Within r2SCAN+rVV10, Sr6Bi2NS (space group Fm-3m) is found to have a theoretical band-gap energy of 0.00 eV.

BCu2In2Pt4 (space group I4/mmm) was studied in r²SCAN (remark: elastically unstable), where its mass density equals 14.3 g/cm^3.